Calculations on KGdMnS3 (Cmcm) with r2SCAN+rVV10 shifted to the HSE06 gap yield a long-wavelength refractive index of 2.20, a high-frequency dielectric constant of 4.82, a real refractive index (589 nm) of 2.31, a long-wavelength birefringence of 0.190, a birefringence value (Δn) at λ = 589 nm of 0.251 and an Abbe number (ν_d) of 13.

With r2SCAN shifted to the HSE06 gap, we obtain for scheelite-type gadolinium orthovanadate a long-wavelength refractive index of 2.18, a high-frequency dielectric constant of 4.75, a real refractive index (589 nm) of 2.25, a long-wavelength birefringence of 0.101, a birefringence value (Δn) at λ = 589 nm of 0.113 and an Abbe number (ν_d) of 25.